HSE06 hybrid DFT predicts that Nb on Hf's site next to interstitial H in monoclinic HfO2 [P21/c] (net spin 0 μB at charge 0 and 1 μB at charge -1) (remark: such energies were too low in their lab check) has a vertical emission energy if radiative (electron capture at charge 0) of 0.53 eV and a vertical photoionization energy (electron release from charge -1) of 2.37 eV.